[LAK on r²SCAN geometries] amorphous 3:1:1 indium-gallium-zinc oxide, In atom (bonded to 6 O; to 5 O without the defect; 1.95 Å from the defect) at an O vacancy (charge +2; the missing O was bonded to 2 In and 2 Zn; nearest metals In at 2.0 Å, Zn at 2.3 Å, Zn at 2.3 Å, In at 3.0 Å and Zn at 3.4 Å) (remark: such values missed their lab check, which had only other elements; a learned potential made the glass; includes a lasting rearrangement of the glass): ¹¹⁵In nuclear quadrupole coupling constant (C_Q) = -283 MHz